{"compound": "Fe2Ir", "space_group": "C2/m", "system": "(100) surface, 4.2 Å film", "method": "HSE06 hybrid DFT", "net spin moment [μB per atom]": 2.58}
{"compound": "TaPd6Cu5", "system": "(010) film, about 12 Å thick ({110} on the underlying tetragonal axes), with Ni for the outermost Cu", "method": "HISS", "net spin moment [μB per atom]": 0.08}